Computed values

| Crystal | System | Theory | Remark | Result |
|---|---|---|---|---|
| a free-standing (010) film of 6 cation layers cut from monoclinic (P21/c) ZrO2 | with 1 × (O replaced by NH) on each face per 27 Å² cell | r2SCAN+rVV10 | not checked against measurements; sensitive to the arrangement of H; the k-mesh can miss a band edge | energy from the valence band maximum to the vacuum level (average of both surfaces) 6.38 eV; mean electron affinity of the two faces 3.03 eV; calculated E$_g$ (counting any surface states) 3.4 eV |
| free-standing α-PbO$_2$-type (Pbcn) SnO$_2$(001) slab with 6 cation layers | clean slab, indexed to a 4.7 × 5.7 × 5.2 Å bulk cell | r2SCAN+rVV10 | the same calculation in HSE06 missed its lab check; the k-mesh can miss a band edge | IP (bulk VBM, average of both sides) 8.42 eV |
| a free-standing (100) film of 6 cation layers cut from rutile (P42/mnm) GeO2 | bare | HSE06 on r2SCAN+rVV10 geometries | not checked against measurements; the k-mesh can miss a band edge | energy from the valence band maximum to the vacuum level (average of both surfaces) 9.68 eV; mean electron affinity of the two faces 5.66 eV; calculated E$_g$ (counting any surface states) 4.0 eV |
| freestanding (011)-oriented monoclinic Hf$_{0.5}$Zr$_{0.5}$O$_2$ (P21/c) thin film with a thickness of 8 cation layers | Hf/Zr alternating plane by plane, after adsorption of 2 H$_2$O per side per 38 Å² cell | r2SCAN+rVV10 | the same calculation in HSE06 missed its lab check; sensitive to the arrangement of H; the k-mesh can miss a band edge | ionization energy (IE) from the bulk VBM to the higher of the two faces' vacuum levels 6.83 eV; ionisation potential from the bulk valence band maximum at the lower-vacuum-level face 6.71 eV |
| freestanding (110)-oriented monoclinic HfO$_2$ (P21/c) thin film with a thickness of 8 cation layers | O → NH substitution, 1 per 38 Å² on each side | one-shot HSE06 on r2SCAN+rVV10 orbitals and geometries | this method missed its lab check; sensitive to the arrangement of H; the k-mesh can miss a band edge | IP (bulk VBM, average of both sides) 6.64 eV |
| substrate-free TiO$_2$ film (tetragonal rutile, P42/mnm) with (101) orientation and 6 layers of cations | double-sided adsorption, 5 H$_2$O per side per (2×1) cell of 50 Å² | one-shot HSE06 on r2SCAN+rVV10 orbitals and geometries | this method missed its lab check; some molecules are loosely bound and turn easily; sensitive to the arrangement of H; the k-mesh can miss a band edge | ionization energy (IE) from the bulk VBM to the higher of the two faces' vacuum levels 6.82 eV; ionisation potential from the bulk valence band maximum at the lower-vacuum-level face 6.55 eV |
| unsupported ($\bar{2}$01) thin film of β-phase (C2/m) Ga$_2$O$_3$ with a thickness of 6 cation layers | Miller indices referred to a 12.2 × 3.0 × 5.8 Å cell, 2×1 surface cell, 1 NH$_3$ adsorbed per 45 Å² cell on each surface | r2SCAN+rVV10 | the same calculation in HSE06 missed its lab check; sensitive to the arrangement of H; the k-mesh can miss a band edge | ionization energy (IE) from the bulk VBM to the higher of the two faces' vacuum levels 5.41 eV; ionisation potential from the bulk valence band maximum at the lower-vacuum-level face 5.37 eV |
| free-standing (100) film of 6 cation layers cut from body-centred tetragonal (P42/mnm) GaN | Miller indices referred to a 5.5 × 5.5 × 3.2 Å cell, 2×1 surface cell, 2 HF adsorbed per 35 Å² cell on each surface | r2SCAN+rVV10 | not checked against measurements; sensitive to the arrangement of H; the k-mesh can miss a band edge | energy from the valence band maximum to the vacuum level (average of both surfaces) 8.17 eV; mean electron affinity of the two faces 5.59 eV; calculated E$_g$ (counting any surface states) 2.6 eV |
| a free-standing (0001) film of 6 cation layers cut from hexagonal (P-3m1) La2O3 | indexed on a 3.9 × 3.9 × 6.1 Å cell, bare | one-shot HSE06 on r2SCAN+rVV10 orbitals and geometries | this method missed its lab check; the k-mesh can miss a band edge | IP (bulk VBM, average of both sides) 6.38 eV |
| freestanding ($\bar{1}$11)-oriented monoclinic HfO$_2$ (P21/c) thin film with a thickness of 6 cation layers | bare, defects per 44 Å²: 2 Dy on Hf and 1 V_O, dopant position: cation layer 2 (surface = 1) | r2SCAN+rVV10 | not checked against measurements; the k-mesh can miss a band edge; 4f levels left out | dopant-side surface ionization potential 6.34 eV; VBM depth below the far-side vacuum level 6.40 eV; electron affinity of the surface near the dopants 2.50 eV; EA (far face) 2.56 eV; calculated E$_g$ (counting any surface states) 3.8 eV |
| free-standing rs-ZnO(110) (bulk space group Fm-3m, thickness of 9 cation layers) | before adsorption | r2SCAN+rVV10 | the same calculation in HSE06 missed its lab check; the k-mesh can miss a band edge | IP (bulk VBM, average of both sides) 5.59 eV |